Q: What does LDA give for the elemental chromium (311) surface [Im-3m] (8.9 Å thick layer)?
A: The density of states within about 0.2 eV of the Fermi energy is 0.882 states/eV per atom.

Q: What does HSE06 give for AlB2-type zirconium boride?
A: The density of states within about 0.2 eV of the Fermi energy is 0.096 states/eV per atom.

Q: What does HSE06 give for the LiYbCu2P2 (10-10) surface [P-3m1] (10.2 Å thick layer)?
A: The density of states within about 0.2 eV of the Fermi energy is 0.325 states/eV per atom.

Q: What does r²SCAN+rVV10 give for the ScZnIn2 (001) surface [Cmcm] (7.4 Å thick layer) (remark: doubtful)?
A: The density of states within about 0.2 eV of the Fermi energy is 0.622 states/eV per atom.

Task: estimate the PBEsol result for Co4Pt5Zn [P4/mmm].
Answer: density of states within about 0.2 eV of the Fermi energy 1.002 states/eV per atom, spin polarization P close to the Fermi level -61.85 % and maximum site-projected spin moment 1.921 μB

Task: estimate the PBEsol result for the (010) surface of Sr2ZnGa2 [C2/m] (9.4 Å film).
Answer: density of states within about 0.2 eV of the Fermi energy 0.633 states/eV per atom

Task: estimate the PBEsol result for the (10-11) surface of Nb4Rh [R-3m] (11.4 Å film).
Answer: density of states within about 0.2 eV of the Fermi energy 1.058 states/eV per atom

Task: estimate the r2SCAN result for the Hf6In2N (10-10) surface [P-3m1] (10.8 Å thick layer).
Answer: density of states within about 0.2 eV of the Fermi energy 0.958 states/eV per atom

Task: estimate the HSE06 result for the Zr2Ta3Si4 (010) surface [P2_1/c] (3.4 Å thick layer).
Answer: density of states within about 0.2 eV of the Fermi energy 0.572 states/eV per atom

Q: What does vdW-DF3-opt1 give for the Ca3PtAl3Sn2 (10-10) surface [P-62m] (6.3 Å thick layer) (remark: doubtful)?
A: The density of states within about 0.2 eV of the Fermi energy is 0.828 states/eV per atom.

Task: estimate the r²SCAN+rVV10 result for the Y2Ni6B (111) surface [Fm-3m] (8.9 Å thick layer).
Answer: density of states within about 0.2 eV of the Fermi energy 0.493 states/eV per atom

Task: estimate the HSE06 result for V4Mo3 [R-3m].
Answer: density of states within about 0.2 eV of the Fermi energy 0.727 states/eV per atom

Task: estimate the PBEsol result for MgNi2Ga [P4/mmm].
Answer: density of states within about 0.2 eV of the Fermi energy 0.555 states/eV per atom, Fermi-surface average of vF 4.902 10⁵ m/s, isotropic shear modulus μ (Hill approximation) 44.75 GPa, E_VRH 119.5 GPa, elastic stiffness constant C11 146.2 GPa and elastic stiffness constant C12 116.2 GPa

Task: estimate the HSE06 result for CaLa2Zn [Immm].
Answer: density of states within about 0.2 eV of the Fermi energy 0.701 states/eV per atom and Fermi-surface average of vF 4.185 10⁵ m/s

Q: What does PBEsol give for the MnFe2Pt (100) surface [I4/mmm] (3.6 Å thick layer) (remark: not the ground state)?
A: The density of states within about 0.2 eV of the Fermi energy is 1.036 states/eV per atom, the spin polarization P close to the Fermi level is -45.20 % and the maximum site-projected spin moment is 3.923 μB.

Q: What does v2-sregTM give for the (10-10) surface of MgLaPd2Ge2 [P-3m1] (11.2 Å film)?
A: The density of states within about 0.2 eV of the Fermi energy is 0.612 states/eV per atom.

Task: estimate the r²SCAN+rVV10 result for a sheet of TaMoS2Te2 [Pm] (2 layers).
Answer: density of states within about 0.2 eV of the Fermi energy 0.591 states/eV per atom

Task: estimate the HSE06 result for the Ag3Zn3Ga2 (010) surface [C2/m] (8.5 Å thick layer) (remark: doubtful).
Answer: density of states within about 0.2 eV of the Fermi energy 0.209 states/eV per atom

Q: What does HSE06 give for TbAl2Ge2 [P-3m1] (remark: doubtful: the run may have ended in a false, metastable or unconverged electronic or spin state)?
A: The density of states within about 0.2 eV of the Fermi energy is 0.785 states/eV per atom and the spin polarization P close to the Fermi level is -75.35 %.

Q: What does HSE06 give for the Rh3Ga2Al2 (0001) surface [R-3m] (6.7 Å thick layer)?
A: The density of states within about 0.2 eV of the Fermi energy is 0.429 states/eV per atom.

Q: What does HSEsol+SOC give for the LaYRuCu (110) surface [F-43m] (7.3 Å thick layer)?
A: The density of states within about 0.2 eV of the Fermi energy is 0.647 states/eV per atom.

Q: What does rev-vdW-DF2 give for YFeB [P4/nmm]?
A: The density of states within about 0.2 eV of the Fermi energy is 1.014 states/eV per atom, the spin polarization P close to the Fermi level is -20.24 % and the maximum site-projected spin moment is 0.748 μB.

Task: estimate the r²SCAN+SOC result for the HfTi2Al4 (101) surface [I4/mmm] (8.3 Å thick layer).
Answer: density of states within about 0.2 eV of the Fermi energy 0.746 states/eV per atom

Task: estimate the PBEsol result for Ti4AlSnC2 [P-6m2].
Answer: density of states within about 0.2 eV of the Fermi energy 0.353 states/eV per atom